Simulation summary

Hf5ZrRu6 (Cmmm), (010) surface, 6.8 Å film / DFT-r2SCAN / work function: 4.45 eV
ZrTa5Mo6 (Immm, no. 71), (001) surface, 13.6 Å film / DFT-HSE06 (remark: doubtful: it includes the strain energy of another functional's geometry) / surface energy γ: 2.95 J m⁻²